CaCu2GaGe (Imm2, No. 44); r²SCAN; NN Cu–Ge separation 2.38 angstrom; NN Cu–Ga separation 2.43 angstrom; NN Ca–Ge separation 3.11 angstrom
MgNi2In (P4/mmm); r²SCAN; NN Mg–Ni separation 2.66 angstrom; NN Ni–In separation 2.66 angstrom
KMn3AlO8 (Cm, No. 8); r2SCAN+U; NN Mn–O separation 1.82 angstrom; NN Al–O separation 1.86 angstrom; NN K–O separation 2.82 angstrom
YCo2Ga (Pmma, No. 51); r²SCAN; shortest Co–Co distance 2.41 angstrom; NN Co–Ga separation 2.56 angstrom; NN Y–Co separation 2.82 angstrom
Co7NiSi16 (Fm-3m, No. 225); r²SCAN; NN Co–Si separation 2.30 angstrom; NN Ni–Si separation 2.33 angstrom
Sr2OsO5 (Pnma); r²SCAN; NN Os–O separation 1.84 angstrom; NN Sr–O separation 2.45 angstrom
Tl2RhF6 (P-3m1, No. 164); r²SCAN; NN Rh–F separation 1.92 angstrom; NN Tl–F separation 2.93 angstrom
Na2AlOsO6 (Fm-3m, No. 225); r²SCAN; NN Al–O separation 1.87 angstrom; NN Os–O separation 1.87 angstrom; NN Na–O separation 2.64 angstrom
KSrHgI5 (C2/c, No. 15); r2SCAN+rVV10; NN Hg–I separation 2.80 angstrom; NN Sr–I separation 3.15 angstrom; NN K–I separation 3.47 angstrom
YZr3Rh4 (R-3m, No. 166); r²SCAN; NN Zr–Rh separation 2.62 angstrom; NN Y–Rh separation 3.06 angstrom
YTaB4 (P6/mmm, No. 191); r²SCAN; shortest B–B distance 1.81 angstrom; NN Ta–B separation 2.45 angstrom; NN Y–B separation 2.68 angstrom
LaSbP2 (Cm, No. 8); r²SCAN; NN Sb–P separation 2.46 angstrom; NN La–P separation 3.00 angstrom
TlCuI2Br6 (P-1); r2SCAN+rVV10; NN Cu–Br separation 2.40 angstrom; NN I–Br separation 2.70 angstrom; NN Tl–Br separation 2.89 angstrom
RbMn2Ti2O7 (Imm2); r2SCAN+U; NN Ti–O separation 1.76 angstrom; NN Mn–O separation 1.99 angstrom; NN Rb–O separation 2.91 angstrom
C14H19NO4S (P2_1, No. 4); r2SCAN+rVV10; NN H–O separation 0.99 angstrom; NN H–N separation 1.02 angstrom; NN C–H separation 1.08 angstrom; NN C–O separation 1.21 angstrom; NN C–N separation 1.35 angstrom; shortest C–C distance 1.39 angstrom
Na2LaAcSe4 (P2/m, No. 10); r2SCAN+rVV10; NN La–Se separation 3.02 angstrom; NN Na–Se separation 3.06 angstrom; NN Ac–Se separation 3.09 angstrom